{"formula": "magnesium zinc oxide MgZnO2", "sg": "No. 115", "xc": "PBEsol", "average volume per atom [Å3/atom]": 12}
{"formula": "rhombohedral GeTe", "case": "-3% axial strain along [1-100] at fixed cross-section", "xc": "r²SCAN", "energy difference ΔE with respect to the unstrained lattice [meV atom⁻¹]": 8.242, "uniaxial stress σ (positive in tension) [GPa]": -3.124}
{"formula": "SnGe4Pb", "sg": "No. 119", "xc": "PET-OMAD-S (machine-learned potential)", "remark": "without LO-TO splitting", "highest phonon wavenumber at q = 0 (without LO–TO splitting) [cm^-1]": 234}
{"formula": "indium gallium phosphide In2GaP3", "sg": "No. 119", "xc": "PET-OMat-S (machine-learned potential)", "orientation-averaged phonon thermal conductivity at room temperature [W/(m·K)]": 38.89, "in-plane (⊥ c) lattice thermal conductivity at room temperature [W/(m·K)]": 42.74, "directionally averaged lattice thermal conductivity at room temperature without isotope scattering [W/(m·K)]": 39.70}